Computed values

When Zn3TeSe2 (space group Imm2) is calculated with HSE06 hybrid DFT, the theoretical E_g is 2.12 eV.
When LuOsPd (space group P1) is calculated with r2SCAN meta-GGA, the atomic volume is 17.8 Å^3/atom.
We ran r2SCAN+rVV10 on Zr2PtSb4 (space group C2/m) and found that its density is 8.79 g cm⁻³, its energy above the convex hull of competing phases is 134 meV/atom, its cohesive energy is 4.80 eV/atom and its density of states at the Fermi level is 0.30 per eV per atom.
When silicon(IV) fluoride (space group I-43m) is calculated with r2SCAN+D4, the modulus of elasticity in shear is 5 GPa and the elastic modulus (E) is 13 GPa.
When Ru6Si (space group R-3m) is calculated with r2SCAN meta-GGA, the atomic volume is 13.3 Å^3/atom.
We ran r2SCAN meta-GGA on the (310) surface plane of V2MoIn (space group Fm-3m) and found that its surface energy γ is 2.06 J/m².
When YFeGe (space group P4/nmm) is calculated with r2SCAN meta-GGA, the modulus of elasticity in shear is 59 GPa and the elastic modulus (E) is 146 GPa.
We ran r2SCAN+rVV10 on orthorhombic stannous sulfide (space group Pnma) (non-spin-polarized) and found that its formation energy is -0.51 eV/atom. As measured, SnS (Pnma) has a formation enthalpy of -102 kJ/mol.
When La3FeTl (space group P63/mmc) is calculated with r2SCAN meta-GGA, the bulk modulus is 39 GPa.
We ran r2SCAN+U on RbFeSiO4 (space group P63) and found that its magnetization M is 0.00 μB/atom.
We ran HSE06 hybrid DFT on lithium perchlorate (space group Pnma) and found that its theoretical E_g is 8.35 eV.
We ran r2SCAN meta-GGA on BaSnRuO5 (space group R3m) and found that its atomic volume is 12.8 Å^3/atom.